MACE-MPA-0 (machine-learned potential) run on anti-CdI2-type silver subfluoride, ε = +2% along [1-100], all other strain components zero finished: energy relative to the unstrained structure = 1.707 meV/atom, uniaxial stress σ (positive in tension) = 1.726 GPa
PET-OMat-S (machine-learned potential) run on diyttrium carbide (Y2C) (space group R-3m), -3% strain applied along the [0001] axis finished: energy relative to the unstrained structure = 5.503 meV/atom, uniaxial stress σ (positive in tension) = -2.706 GPa
DFT-PBE run on NaInSe2 (space group R-3m), (0001) biaxial strain, ε = +3.6% finished: energy relative to the unstrained structure = 17.75 meV/atom, mean biaxial stress (tension positive) = 2.937 GPa
EAM (force field) run on ZrMo2 Laves phase, (001) biaxial strain, ε = -1.2% finished: energy relative to the unstrained structure = 5.919 meV/atom, mean biaxial stress (tension positive) = -4.415 GPa
PET-MAD-S 1.6 (machine-learned potential) run on InAl2N3 (space group P3m1), (0001) biaxial strain, ε = +3% finished: energy relative to the unstrained structure = 25.47 meV/atom, mean biaxial stress (tension positive) = 10.78 GPa
rigid-ion Morse (force field) run on rutile germanium dioxide, (100) biaxial strain, ε = +1.5% finished: energy relative to the unstrained structure = 6.839 meV/atom, mean biaxial stress (tension positive) = 7.628 GPa
DFT-PBEsol run on ScInN2 (space group R3m), ε = +2.25% along [11-20], all other strain components zero finished: energy relative to the unstrained structure = 4.901 meV/atom, uniaxial stress σ (positive in tension) = 4.973 GPa
bond-order (force field) run on gallium arsenide (GaAs), -2.4% strain applied along the [110] axis finished: energy relative to the unstrained structure = 4.486 meV/atom, uniaxial stress σ (positive in tension) = -2.626 GPa
PBE+D3 run on face-centered tetragonal indium, +1.2% strain applied along the [100] axis (remark: doubtful: the k-mesh, or the interpolation on it, may be too coarse) finished: energy relative to the unstrained structure = -0.174 meV/atom, uniaxial stress σ (positive in tension) = 0.045 GPa
SevenNet-l3i5 (machine-learned potential) run on GaBP2 (space group P3m1), (0001) biaxial strain, ε = +2% finished: energy relative to the unstrained structure = 6.746 meV/atom, mean biaxial stress (tension positive) = 3.268 GPa
EAM (force field) run on gamma-TiCu (space group P4/nmm), +3% biaxial strain in the (001) plane, other dimensions held finished: energy relative to the unstrained structure = 16.42 meV/atom, mean biaxial stress (tension positive) = 5.382 GPa
PET-OMat-S (machine-learned potential) run on Ti2CS MAX phase, (0001) biaxial strain, ε = -2% finished: energy relative to the unstrained structure = 11.21 meV/atom, mean biaxial stress (tension positive) = -7.391 GPa
Tersoff (force field) run on B3 zinc oxide, +2.4% strain applied along the [110] axis finished: energy relative to the unstrained structure = 1.048 meV/atom, uniaxial stress σ (positive in tension) = 0.522 GPa
PET-MAD-S 1.6+D3(BJ) (machine-learned potential) run on InGaN2 (space group P3m1), (0001) biaxial strain, ε = -1% finished: energy relative to the unstrained structure = 2.707 meV/atom, mean biaxial stress (tension positive) = -3.313 GPa
PET-OMat-S (machine-learned potential) run on cubic boron arsenide (space group F-43m), (001) biaxial strain, ε = -1.2% finished: energy relative to the unstrained structure = 3.962 meV/atom, mean biaxial stress (tension positive) = -3.759 GPa
PET-OMAD-S (machine-learned potential) run on YGa2 (space group P6/mmm), (0001) biaxial strain, ε = +2.4% finished: energy relative to the unstrained structure = 11.11 meV/atom, mean biaxial stress (tension positive) = 3.020 GPa
DFT-PBEsol run on AlBN2 (space group R3m), +1% strain applied along the [0001] axis finished: energy relative to the unstrained structure = 1.560 meV/atom, uniaxial stress σ (positive in tension) = 6.314 GPa
PET-MAD-S 1.6 (machine-learned potential) run on yttrium hexaboride (YB6) (space group Pm-3m), (001) biaxial strain, ε = +3% finished: energy relative to the unstrained structure = 23.41 meV/atom, mean biaxial stress (tension positive) = 12.30 GPa
PET-OMAD-S+D3(BJ) (machine-learned potential) run on 6H-silicon carbide (space group P63mc), (11-20) biaxial strain, ε = +1.6% finished: energy relative to the unstrained structure = 8.502 meV/atom, mean biaxial stress (tension positive) = 8.195 GPa
PET-OMAD-S (machine-learned potential) run on α-scandium, -4.5% strain applied along the [0001] axis finished: energy relative to the unstrained structure = 11.62 meV/atom, uniaxial stress σ (positive in tension) = -4.090 GPa
PET-MAD-S 1.6 (machine-learned potential) run on zinc-blende BP (space group F-43m), -4.5% biaxial strain in the (111) plane, other dimensions held finished: energy relative to the unstrained structure = 75.69 meV/atom, mean biaxial stress (tension positive) = -25.36 GPa
DFT-PBE run on aluminum arsenide (AlAs), +3% strain applied along the [001] axis finished: energy relative to the unstrained structure = 4.915 meV/atom, uniaxial stress σ (positive in tension) = 2.299 GPa
DFT-PBEsol run on GaBAs2 (space group P-4m2), ε = -3.6% along [110], all other strain components zero finished: energy relative to the unstrained structure = 12.46 meV/atom, uniaxial stress σ (positive in tension) = -5.919 GPa
MACE-MPA-0+D3(BJ) (machine-learned potential) run on rock-salt CaS (space group Fm-3m), +1% uniaxial strain along [001] finished: energy relative to the unstrained structure = 0.906 meV/atom, uniaxial stress σ (positive in tension) = 1.261 GPa
PET-OMat-S (machine-learned potential) run on O3-lithium cobalt oxide, (0001) biaxial strain, ε = -1.2% finished: energy relative to the unstrained structure = 2.800 meV/atom, mean biaxial stress (tension positive) = -4.664 GPa
rev-vdW-DF2 run on Ge5Si (space group P3m1), +2.25% biaxial strain in the (11-20) plane finished: energy relative to the unstrained structure = 10.13 meV/atom, mean biaxial stress (tension positive) = 3.001 GPa
PET-OMat-S (machine-learned potential) run on zinc aluminate spinel, +2.4% strain applied along the [001] axis finished: energy relative to the unstrained structure = 3.161 meV/atom, uniaxial stress σ (positive in tension) = 4.211 GPa
SevenNet-l3i5+D3(BJ) (machine-learned potential) run on Janus SnSSe, (0001) in-plane biaxial strain of +3%, no out-of-plane cell relaxation finished: energy relative to the unstrained structure = 16.32 meV/atom, mean biaxial stress (tension positive) = 3.226 GPa
DFT-PBEsol run on rock-salt sodium fluoride, ε = +2% along [111], all other strain components zero finished: energy relative to the unstrained structure = 1.222 meV/atom, uniaxial stress σ (positive in tension) = 1.647 GPa
DFT-PBEsol run on w-boron nitride, (10-10) biaxial strain, ε = -1% finished: energy relative to the unstrained structure = 4.104 meV/atom, mean biaxial stress (tension positive) = -10.86 GPa
Stillinger-Weber (force field) run on cadmium telluride (CdTe), (111) biaxial strain, ε = +0.75% finished: energy relative to the unstrained structure = 0.690 meV/atom, mean biaxial stress (tension positive) = 0.423 GPa
GFN1-xTB (tight binding) run on indium nitride (InN), (0001) biaxial strain, ε = +1.2% finished: energy relative to the unstrained structure = 2.063 meV/atom, mean biaxial stress (tension positive) = 1.551 GPa